First-principles data

| formula | symmetry | case | method | remark | result |
|---|---|---|---|---|---|
| alpha-tin monoxide | - | fluorine dopant on an oxygen site | HSE06 | this method missed its lab check | q$_{max}$ (stable charge states) 1 e; lowest stable charge state 0.00 e |
| ferroelectric orthorhombic zirconia | - | tin dopant on a zirconium site | r2SCAN with HSE06 band edges | a further charge may be stable | q$_{max}$ (stable charge states) 0.00 e; lowest stable charge state -2 e |
| wurtzite CdS | P63mc | Ge on Cd's site | HSE06 | a further charge may be stable | q$_{max}$ (stable charge states) 2 e; lowest stable charge state 0.00 e |
| indium gallium zinc oxide | R3m, #160 | cerium dopant on a zinc site | HSE06 | a further charge may be stable; not checked against measurements | q$_{max}$ (stable charge states) 2 e; lowest stable charge state 0.00 e |
| gallium nitride | - | phosphorus in an interstitial position | DD-RSH-CAM | a lower state may be missing; the guest may have taken a host atom's site; this method missed its lab check | q$_{max}$ (stable charge states) 5 e |
| tetragonal barium titanate | P4mm, #99 | molybdenum in an interstitial position | r2SCAN with HSE06 band edges | the perfect host is probably unstable at 0 K; a lower state may be missing; a further charge may be stable | q$_{max}$ (stable charge states) 6 e; lowest stable charge state 0.00 e |
| zincblende aluminum phosphide | F-43m, #216 | beryllium dopant on an aluminum site | r2SCAN with HSE06 band edges | this method missed its lab check | q$_{max}$ (stable charge states) 0.00 e; lowest stable charge state -1 e |
| cubic Sc2O3 | Ia-3 | As on Sc's site, on the 8a site with 6 O neighbours at a mean 2.12 Å | DD-RSH-CAM | a further charge may be stable | q$_{max}$ (stable charge states) 2 e; lowest stable charge state 0.00 e |
| ZnTe | F-43m | Re on Zn's site | DD-RSH-CAM | a charge may not be stable | q$_{max}$ (stable charge states) 2 e |
| rhombohedral indium monoselenide | - | zinc in an interstitial position | r2SCAN+rVV10 with HSE06 band edges | a further charge may be stable; a lower state may be missing | q$_{max}$ (stable charge states) 2 e; lowest stable charge state 0.00 e |
| a vacancy of Bi in free-standing monolayer BiOCl | - | - | HSE06 | a further charge may be stable | upper end of the range of stable charges 0.00 e; most negative stable charge state -2 e |
| 3C-silicon carbide | F-43m, #216 | chlorine in an interstitial position | HSE06 | a lower state may be missing; this method missed its lab check | q$_{max}$ (stable charge states) 1 e; lowest stable charge state 0.00 e |
| zincblende GeSi | - | yttrium dopant on a germanium site | r2SCAN with HSE06 band edges | this method missed its lab check | q$_{max}$ (stable charge states) 1 e; lowest stable charge state -1 e |
| zinc-blende AlAs | F-43m | F on As's site | DD-RSH-CAM | - | q$_{max}$ (stable charge states) 2 e |
| rhombohedral germanium telluride | - | gold in an interstitial position | HSE06 | a lower state may be missing; a further charge may be stable; this method missed its lab check | q$_{max}$ (stable charge states) 1 e; lowest stable charge state 0.00 e |
| gallium antimonide | - | copper dopant on a gallium site | r2SCAN+rVV10 with HSE06 band edges | a further charge may be stable; this method missed its lab check | q$_{max}$ (stable charge states) 0.00 e; lowest stable charge state -2 e |
| indium arsenide | - | carbon dopant on an arsenic site | HSE06 | this method missed its lab check | q$_{max}$ (stable charge states) 0.00 e; lowest stable charge state -1 e |
| hafnium oxide | Pca2$_1$, #29 | manganese dopant on a hafnium site | r2SCAN with HSE06 band edges | a lower state may be missing; a charge may not be stable; the carriers may be the host's own; a further charge may be stable; this method missed its lab check | q$_{max}$ (stable charge states) 3 e |
| zinc-blende InP | F-43m | Cd on In's site | DD-RSH-CAM | this method missed its lab check | q$_{max}$ (stable charge states) 0.00 e; lowest stable charge state -1 e |
| CaF2 | Fm-3m | Y on Ca's site | HSE06 | a further charge may be stable; this method missed its lab check | q$_{max}$ (stable charge states) 1 e; lowest stable charge state 0.00 e |
| bixbyite indium oxide | - | bromine dopant on an oxygen site | DD-RSH-CAM | a further charge may be stable; this method missed its lab check | q$_{max}$ (stable charge states) 1 e; lowest stable charge state 0.00 e |
| β-molybdenum disilicide | P6$_2$22, #180 | zinc in an interstitial position | r2SCAN with HSE06 band edges | a lower state may be missing; a further charge may be stable; this method missed its lab check | q$_{max}$ (stable charge states) 2 e; lowest stable charge state 0.00 e |
| rutile germanium dioxide | - | nitrogen in an interstitial position | r2SCAN with HSE06 band edges | a lower state may be missing | q$_{max}$ (stable charge states) 1 e; lowest stable charge state -1 e |
| diamond-cubic Ge | Fd-3m | Pt on Ge's site | DD-RSH-CAM | a further charge may be stable; this method missed its lab check | q$_{max}$ (stable charge states) 0.00 e; lowest stable charge state -1 e |
| ScAl7N8 | Cm | W on Sc's site, an ordered alloy | HSE06 | - | q$_{max}$ (stable charge states) 3 e; lowest stable charge state -2 e |
| GeSi3 | P-4m2 | Cu on Si's site, an ordered alloy, on the 2g site with 2 Si + 2 Ge neighbours at a mean 2.38 Å | r2SCAN with HSE06 band edges | this method missed its lab check | q$_{max}$ (stable charge states) 0.00 e |
| aluminum antimonide | - | phosphorus dopant on an aluminum site | HSE06 | - | q$_{max}$ (stable charge states) 2 e; lowest stable charge state -1 e |
| GeAsSe | Pnna, #52 | silicon in an interstitial position | r2SCAN+rVV10 with HSE06 band edges | a further charge may be stable; a charge may not be stable; a lower state may be missing | q$_{max}$ (stable charge states) 4 e |
| antimonselite (antimony selenide) | - | germanium dopant on an antimony site, on the 4c site with 6 Se neighbours at a mean 2.95 Å | r2SCAN+rVV10 with HSE06 band edges | this method missed its lab check | q$_{max}$ (stable charge states) 3 e; lowest stable charge state -1 e |
| rutile SnO2 | P42/mnm | Gd on Sn's site | HSE06 | a lower state may be missing; the carriers may be the host's own; a charge may not be stable; a further charge may be stable; not checked against measurements | q$_{max}$ (stable charge states) 1 e |
| zinc-blende ZnSe | F-43m | Si on Zn's site | r2SCAN with HSE06 band edges | a further charge may be stable | q$_{max}$ (stable charge states) 2 e; lowest stable charge state 0.00 e |
| rhombohedral Sb2Te3 | R-3m | B on Te's site, on the 6c site with 3 Sb neighbours at a mean 3.00 Å | DD-RSH-CAM | a charge may not be stable; a further charge may be stable; this method missed its lab check | q$_{max}$ (stable charge states) -1 e; lowest stable charge state -3 e |